Calculated properties

In2AlGaO6 in Cm / r²SCAN (remark: doubtful: it includes the strain energy of another functional's geometry) / E_f: -2.20 eV atom⁻¹
Ag2SbAlTe4 in I-4, Zn_Ag defect (site 2 of 2), on 1 of 10 sublattice sites / SCAN+rVV10 (remark: doubtful: the moment doesn't fit the electron count, so bands are partly filled on this k-mesh) / net spin magnetisation per cell: 0.750 Bohr magnetons / maximum atom-resolved spin moment: 0.037 Bohr magnetons